Task: estimate the r²SCAN+rVV10 result for Fm-3m Pd(100) on I4mm BaSrTi2O6(100) [perovskite (110)], fit 3.
Answer: minimum atom–atom distance between film and substrate 2.00 Å and interfacial dipole 1.10 eV

Q: What does r²SCAN+rVV10 give for I-42d CuAlS2(101) on I4mm Pb2ZrTiO6(100) [perovskite (110)]?
A: The minimum atom–atom distance between film and substrate is 1.74 Å.

Q: What does r²SCAN+rVV10 give for a fcc Cu(110)/CaFe2O4-type SrY2O4(101) stack, coincidence cell 3 (remark: this method failed a lab check: work of separation)?
A: The separation work is 0.984 J/m².

Q: What does r²SCAN with hybrid band edges give for Y0.6B0.4O1.5 in contact with GaN (remark: a learned potential made the glass; this method failed a lab check: barrier for electrons)?
A: The electron barrier height is 2.20 eV.